With DFT (r2SCAN), we obtain for monoclinic MgVO2 in C2/m (uniaxial strain ε = +1% along [100]) a magnetic moment of 0.00 μB per atom.

Calculations on rhombohedral vanadium(III) oxide (-1.2% (10-10) biaxial strain) with OFR2 yield a magnetic moment of 0.80 μB per atom.